[DFT (PBEsol)] CaRhPtGa2 [#129], (100) slab, slab thickness = 6.4 Å: workfunction = 4.1 eV